According to PBEsol, TiNH (space group P4/nmm) has a reflectance (589 nm) of 45.16 %, a n(589 nm) of 4.440, an imaginary refractive index (589 nm) of 1.671, a n(193 nm) of 2.198 and an imaginary refractive index (193 nm) of 2.115.
According to WC, an Y_La^{0} center in YLaO3 (space group P-6m2) (45-atom supercell, referenced to the pure elements) (remark: doubtful: it includes the strain energy of another functional's geometry) has a ΔEf of -0.3 eV.
According to r2SCAN, a (010)-oriented surface of Sc3SiTe2 (space group C2/m) (d_slab = 12.0 Å) has a density of electronic states g(E) within roughly 0.2 eV on either side of the Fermi level of 0.589 states/eV per atom.
At the PBEsol level, a (11-20)-oriented surface of CaRbCl3 (space group R3c) (d_slab = 15.1 Å) shows a surface formation energy of 0.3 J/m^2.
According to r2SCAN, LaCo2GeN (space group Cmcm) has a net magnetic moment μ of 0.5 Bohr magnetons per atom.
According to r2SCAN, a Ba_In^{0} center in InBaO3 (space group Pm-3m) (35-atom supercell, referenced to the pure elements) has a ΔEf of 1.5 eV.
At the DD-RSH-CAM level, a N_P center (site 3 of 5) in Al2In6P5As3 (space group P1) (1 in every 10 substituted) shows a calculated largest spacing between adjacent energy levels near the Fermi level of 0.818 eV and a calculated energy separation between the highest filled and lowest empty states of 0.818 eV.
At the r2SCAN level, ScSH (space group P-6m2) shows a cell parameter a of 3.500 Å and a lattice parameter c of 3.524 Å.
According to PET-OMat-S (machine-learned potential), La6Co2Ni (space group P-31m) has a modulus of rigidity (Hill average) of 7.46 GPa, a polycrystalline Young's modulus (Hill) of 20.29 GPa, an elastic modulus C11 of 44.87 GPa, an elastic modulus C12 of 21.41 GPa, an elastic modulus C13 of 15.06 GPa and an elastic modulus C33 of 30.24 GPa.
At the HSE06 level, Ag4Sc3Ge2 (space group P31m) shows a density of electronic states g(E) within roughly 0.4 eV on either side of the Fermi level of 0.353 states/eV per atom.
According to HSE06, the (001) surface of BaCu2HfSe4 (space group I222) (4.2 Å film) has a calculated lowest direct bandgap of 3.274 eV.
At the SevenNet-0 (machine-learned potential) level, Ca4Co4B3C (space group I4mm) shows a modulus of rigidity (Hill average) of 24.09 GPa, a polycrystalline Young's modulus (Hill) of 62.85 GPa, a highest zone-center phonon frequency of the computed cell of 605.5 cm^-1, a CaCoC–CaCoB mixing energy (P4/nmm endmembers as reference) of 3.107 meV atom⁻¹, a Poisson's ratio (Hill) of 0.304 and a longitudinal sound velocity vl (polycrystalline) of 4.940 km s⁻¹.
At the HSE06@PBE level, a (110)-oriented surface of zinc-blende ZnTe (d_slab = 4.3 Å) shows a calculated lowest direct bandgap of 3.232 eV. Experimentally, bulk ZnTe (cubic, F-43m) has a band gap of 2.26 eV (300 K).
According to PBEsol, a (11-20)-oriented surface of Al2CuPtTi2 (space group P-6m2) (d_slab = 6.5 Å) has a workfunction of 4.7 eV.
According to rev-vdW-DF2, a (100)-oriented surface of GaMgSrGe2 (space group I-4m2) (d_slab = 6.5 Å) (remark: doubtful: it includes the strain energy of another functional's geometry) has a surface formation energy of 0.8 J/m^2.
According to HSE06, the (110) surface of UAu2Al2 (space group Cmme) (4.3 Å film) (remark: not the ground state; doubtful: it includes the strain energy of another functional's geometry) has a surface formation energy of 1.3 J/m^2.
At the MS0 level, a (001)-oriented surface of PBr5 (space group Pbcm) (d_slab = 8.4 Å) (remark: doubtful: it includes the strain energy of another functional's geometry) shows a surface formation energy of 0.1 J/m^2.
At the r2SCAN level, a Si_Al center in Al4Zn3Ba (space group P4/mmm) (1 in every 16 substituted) shows a density of electronic states g(E) within roughly 0.4 eV on either side of the Fermi level of 0.310 states/eV per atom.
At the LDA level, Zr4Hf3CN6 (space group P1) shows a density of electronic states g(E) within roughly 0.4 eV on either side of the Fermi level of 0.293 states/eV per atom.
At the PBEsol+SOC level, a Va_O^{0} center in scheelite-type VYO4 (simulation box of 24 atoms) shows a total magnetization of the cell of 1.998 Bohr magnetons, a max. atomic spin moment ms of 1.429 Bohr magnetons and a magnitude of the largest atomic orbital magnetic moment of 0.023 Bohr magnetons.
According to r2SCAN, a (101)-oriented surface of ZnPt5Rh4 (space group P4/mmm) (d_slab = 5.4 Å) (remark: doubtful: it includes the strain energy of another functional's geometry) has a surface formation energy of 2.0 J/m^2.
According to HSE06, a (11-20)-oriented surface of AuYSi (space group P63mc) (d_slab = 10.6 Å) (remark: doubtful) has a workfunction of 4.0 eV.
At the AM05 level, a Pd_Ag center in Cu3AgLa2 (space group Fmmm) (1 in every 6 substituted) shows a density of electronic states g(E) within roughly 0.4 eV on either side of the Fermi level of 0.667 states/eV per atom.
At the r2SCAN level, a (11-20)-oriented surface of IrCr (space group P-6m2) (d_slab = 12.0 Å) (remark: doubtful: the cells may be in different spin or electronic states, so their differences needn't come from the stated change) shows a workfunction of 4.7 eV.